Relaxed structures from a DFT study of O on N's site next to interstitial H in BN (F-43m)

They can include metastable forms, forms that only their symmetry keeps from distorting, and reference structures, such as a clean host or a free molecule. Many lattices were held, and may come from another functional. Learned potentials proposed many of the starting structures, and made any amorphous part.

A supercell with the defect (108 B, 1 H, 107 N and 1 O atoms, charge +1, net moment 1 μB), relaxed in HSE06:
217
Lattice="0 10.8294 0 -10.8294 0 0 0 0 10.8294" pbc="T T T"
B -0.009 0.005 0.017
B -9.029 1.813 0.017
B -1.811 1.81 0.003
B -7.22 3.61 0
B -0.005 3.616 0.003
B -1.805 9.025 0
O -7.898 9.703 0.678
N -6.333 0.88 0.898
N -2.711 0.904 0.904
N -9.979 0.955 0.928
N -8.128 2.709 0.908
N -4.518 2.703 0.902
N -0.923 2.728 0.907
N -9.929 4.515 0.904
N -6.317 4.509 0.901
N -2.71 4.515 0.903
N -8.118 6.313 0.898
N -4.5 6.305 0.899
N -0.898 6.322 0.902
N -9.905 8.138 0.898
N -6.275 8.08 0.892
N -2.704 8.122 0.901
N -4.508 9.922 0.898
N -0.904 9.932 0.908
H -8.558 10.362 1.336
B -1.815 0.007 1.812
B -7.236 1.813 1.81
B -3.615 1.806 1.806
B -0.049 1.854 1.823
B -9.032 3.62 1.812
B -5.417 3.608 1.805
B -1.818 3.623 1.809
B -7.217 5.41 1.805
B -3.606 5.411 1.805
B -0.002 5.42 1.806
B -9.018 7.215 1.799
B -5.388 7.192 1.803
B -1.804 7.222 1.805
B -7.126 8.931 1.814
B -3.605 9.022 1.805
B -0.008 9.041 1.809
B -5.411 10.823 1.799
B -9.263 0.239 2.043
N -4.52 0.899 2.704
N -0.926 0.918 2.723
N -9.943 2.73 2.723
N -6.324 2.704 2.705
N -2.718 2.713 2.71
N -8.124 4.515 2.709
N -4.515 4.511 2.707
N -0.908 4.522 2.711
N -9.924 6.325 2.704
N -6.314 6.314 2.706
N -2.707 6.32 2.707
N -8.118 8.138 2.685
N -4.509 8.119 2.706
N -0.899 8.129 2.705
N -6.333 9.923 2.685
N -2.711 9.929 2.709
N -8.148 0.955 2.759
N -9.979 9.953 2.759
B -7.236 0.005 3.618
B -3.615 0.001 3.611
B -5.42 1.804 3.609
B -1.823 1.817 3.621
B -7.223 3.616 3.614
B -3.616 3.613 3.612
B -0.012 3.628 3.622
B -9.026 5.42 3.611
B -5.413 5.412 3.611
B -1.808 5.421 3.612
B -7.213 7.216 3.612
B -3.607 7.218 3.611
B 0.001 7.225 3.609
B -9.029 9.041 3.618
B -5.411 9.018 3.612
B -1.811 9.028 3.614
B -0.049 0.019 3.659
B -9.043 1.854 3.659
N -9.943 0.918 4.535
N -6.324 0.901 4.509
N -2.718 0.906 4.518
N -8.127 2.728 4.532
N -4.518 2.707 4.512
N -0.911 2.716 4.521
N -9.93 4.522 4.518
N -6.318 4.513 4.512
N -2.711 4.516 4.514
N -8.122 6.322 4.508
N -4.512 6.317 4.511
N -0.902 6.323 4.512
N -9.925 8.129 4.509
N -6.318 8.123 4.508
N -2.708 8.123 4.512
N -8.128 9.932 4.513
N -4.518 9.927 4.508
N -0.923 9.932 4.532
B -9.032 0.007 5.425
B -5.417 0.001 5.413
B -1.818 0.004 5.428
B -7.223 1.809 5.42
B -3.616 1.808 5.417
B -0.012 1.817 5.432
B -9.029 3.623 5.428
B -5.416 3.61 5.414
B -1.81 3.615 5.42
B -7.219 5.415 5.413
B -3.61 5.415 5.415
B -0.003 5.421 5.417
B -9.025 7.222 5.413
B -5.412 7.217 5.412
B -1.805 7.221 5.414
B -7.22 9.025 5.415
B -3.61 9.024 5.413
B -0.005 9.028 5.42
N -8.124 0.904 6.32
N -4.515 0.902 6.316
N -0.908 0.906 6.327
N -9.93 2.713 6.327
N -6.318 2.707 6.317
N -2.711 2.709 6.32
N -8.123 4.515 6.32
N -4.513 4.511 6.316
N -0.904 4.516 6.32
N -9.927 6.32 6.316
N -6.315 6.315 6.312
N -2.706 6.318 6.316
N -8.121 8.122 6.314
N -4.51 8.12 6.312
N -0.902 8.123 6.317
N -9.929 9.929 6.32
N -6.317 9.926 6.314
N -2.71 9.927 6.32
B -7.217 0 7.215
B -3.606 0 7.216
B -0.002 0.001 7.224
B -9.026 1.806 7.224
B -5.413 1.807 7.216
B -1.808 1.808 7.225
B -7.219 3.609 7.219
B -3.61 3.61 7.22
B -0.003 3.613 7.225
B -9.025 5.411 7.216
B -5.412 5.411 7.216
B -1.805 5.415 7.22
B -7.217 7.212 7.209
B -3.606 7.217 7.216
B -0.002 7.218 7.216
B -9.025 9.022 7.215
B -5.408 9.021 7.209
B -1.804 9.024 7.219
N -9.924 0.899 8.13
N -6.314 0.901 8.119
N -2.706 0.902 8.124
N -8.122 2.703 8.127
N -4.512 2.706 8.122
N -0.902 2.707 8.128
N -9.927 4.511 8.124
N -6.315 4.507 8.12
N -2.706 4.511 8.122
N -8.119 6.305 8.11
N -4.508 6.313 8.118
N -0.901 6.317 8.122
N -9.926 8.119 8.119
N -6.309 8.114 8.109
N -2.702 8.12 8.12
N -8.118 9.922 8.118
N -4.5 9.924 8.11
N -0.898 9.927 8.127
B -1.804 0.001 9.026
B -7.213 1.807 9.02
B -3.607 1.807 9.023
B 0.001 1.804 9.029
B -9.025 3.608 9.026
B -5.412 3.608 9.021
B -1.805 3.61 9.026
B -7.217 5.405 9.017
B -3.606 5.411 9.022
B -0.002 5.412 9.023
B -9.023 7.192 8.997
B -5.406 7.211 9.015
B -1.803 7.217 9.021
B -7.205 9.01 8.992
B -3.6 9.021 9.017
B -0.002 9.018 9.02
B -9.018 10.823 9.02
B -5.388 10.828 8.997
N -8.118 0.88 9.943
N -4.509 0.901 9.924
N -0.899 0.901 9.933
N -9.925 2.704 9.933
N -6.318 2.704 9.928
N -2.708 2.707 9.928
N -8.121 4.509 9.927
N -4.51 4.507 9.925
N -0.902 4.513 9.928
N -9.926 6.314 9.924
N -6.309 6.305 9.918
N -2.703 6.315 9.925
N -8.112 8.08 9.885
N -4.5 8.114 9.918
N -0.899 8.123 9.928
N -9.905 9.923 9.943
N -6.275 9.917 9.885
N -2.704 9.926 9.927
B -7.126 0.009 10.735
B -9.034 8.931 10.735
B -3.605 0 10.826
B -5.411 1.807 10.823
B -3.61 3.609 10.828
B -9.025 5.41 10.826
B -5.408 5.405 10.826
B -1.804 5.415 10.828
B -7.205 7.187 10.815
B -3.6 7.213 10.826
B -0.002 7.216 10.823
B -5.382 9.01 10.815
